Calculated properties

Q: What does r2SCAN+rVV10 give for NH4AgWS4 (#82)?
A: The computed band gap is 1.83 eV.